{"compound": "Cd₂BeS₂Te", "space_group": "#156", "method": "DFT-PBEsol", "remark": "without LO-TO splitting", "highest zone-center phonon [cm-1]": 486}
{"compound": "Ca₃SeO₆", "space_group": "#148", "method": "DFT-PBEsol", "remark": "without LO-TO splitting", "highest zone-center phonon [cm-1]": 716}